First-principles data

Q: What does r2SCAN+rVV10 give for Pd13Te3 (110) on top of KPrS2 (10-14)?
A: The shortest interatomic distance across the interface is 2.39 angstrom and the potential step due to the interface dipole is 1.62 eV.

Task: estimate the r2SCAN+rVV10 result for V2AlC (10-10) on top of NbFeSb (110).
Answer: shortest interatomic distance across the interface 2.37 angstrom and potential step due to the interface dipole 0.26 eV

Q: What does r2SCAN+rVV10 give for Fd-3m ZrW2(110) on R3c BiFeO3(11-20)?
A: The shortest interatomic distance across the interface is 2.00 angstrom and the potential step due to the interface dipole is -1.03 eV.

Q: What does r2SCAN+rVV10 give for Cu (110) on top of Bi2Se3 (0001)?
A: The shortest interatomic distance across the interface is 2.33 angstrom and the potential step due to the interface dipole is -0.12 eV.